Computed values

Q: What does r2SCAN+rVV10 give for palladium monoselenide (PdSe) in P42/mmc?
A: The near-Fermi-level density of states (DOS, window half-width ≈ 0.2 eV) is 0.277 states/eV per atom and the average Fermi velocity is 2.416 10⁵ m/s.

Task: estimate the PBE+D3(BJ) result for In2GaAlSb4 in P3m1 (remark: doubtful).
Answer: near-Fermi-level density of states (DOS, window half-width ≈ 0.2 eV) 0.026 states/eV per atom

Q: What does PBE give for a two-dimensional structure of titanium disulphide (TiS2) (lattice parameters set to VS2 values) (remark: doubtful)?
A: The near-Fermi-level density of states (DOS, window half-width ≈ 0.2 eV) is 0.305 states/eV per atom.

Q: What does r2SCAN give for ZrNbSiN in R3m?
A: The near-Fermi-level density of states (DOS, window half-width ≈ 0.2 eV) is 0.241 states/eV per atom and the average Fermi velocity is 3.729 10⁵ m/s.

Q: What does SCAN give for CoPt2NiSi2 in R3m (at 12 GPa)?
A: The near-Fermi-level density of states (DOS, window half-width ≈ 0.2 eV) is 0.550 states/eV per atom.

Task: estimate the PBEsol result for a two-dimensional structure of Nb2W2S4Te3Se.
Answer: near-Fermi-level density of states (DOS, window half-width ≈ 0.2 eV) 0.667 states/eV per atom

Q: What does PBEsol give for Hf2CSi in Pmmn (at 12 GPa)?
A: The near-Fermi-level density of states (DOS, window half-width ≈ 0.2 eV) is 0.235 states/eV per atom.

Q: What does PBEsol give for yttrium nickelate (YNiO3) in Pm-3m (at 3 GPa)?
A: The near-Fermi-level density of states (DOS, window half-width ≈ 0.2 eV) is 0.208 states/eV per atom.